First-principles data

formula; space group; method; result
MnPdRuO6; C2/c; r2SCAN+U; magnetic moment 0.1 μ_B/atom
Rb2TlAg2Br7; I4/mmm; r2SCAN+rVV10; Fermi-level DOS including spin-orbit effects 0.18 per eV per atom
Ba3ZnGa2; Cmmm; r²SCAN; mean atomic volume 34 A^3/atom
AgInZrTe3; P2_1/m; r2SCAN + SOC; "VB spin splitting 0.00 meV; valence-band spin-splitting coefficient α 0.00 eV Å; conduction-band spin splitting Δc 0.00 meV; SOC-induced spin-splitting parameter α (conduction band) 0.00 eV Å"
Sr2Ir2Sn; C2/c; r²SCAN; Fermi-level DOS including spin-orbit effects 0.19 per eV per atom
Rb2ZnSnTe4; I-42m; r2SCAN+rVV10; E_form -0.8 eV/atom
C10H10MnN4O10; P2_1/c; r2SCAN+rVV10; "electron effective mass along the a axis 3.9 m0; electron effective mass along b 6.7 m0; me* (⊥ ab) 12 m0"
Hf2NiPd; C2/m; r²SCAN; "absolute value of the nuclear quadrupole coupling constant of palladium 135 MHz; frequency of the uppermost Pd NQR line 37.2 MHz"
KCuPO4; Pbca; r2SCAN+U; "largest sphere-integrated spin magnetisation 0.70 μ_B; altermagnetic stabilisation energy, min E_other − min EAM -1.1 meV per magnetic atom"
C6H14N8O10S; C2/c; r2SCAN+rVV10; "distance to the convex hull 111 meV per atom; cohesive energy 4.50 eV/atom; density ρ 1.91 g/cc"
Ti3Te4Se2; P3m1; r2SCAN+rVV10; "mean Ti Bader volume 10.5 Å3; mean Te Bader volume 35.0 Å3; mean Se Bader volume 30.0 Å3"
Ti3CuZn12; P4/mmm; r²SCAN; magnetic moment 0.0 μ_B/atom